Simulation summary

3C-gallium(III) phosphide, vacant gallium site complexed with a hydrogen interstitial, charge -1, spin 1/2, about Cs symmetry, nucleus: P with 3 Ga at 2.32 to 2.34 Å, 3.67 Å from the atom with the most spin, mean of 2 alike by r2SCAN on HSE06 geometries (remark: the isotropic part lacks core polarization) -> ³¹P isotropic hyperfine interaction a_iso 119 MHz, ³¹P anisotropic hyperfine coupling constant b (A∥ = a + 2b) 19.0 MHz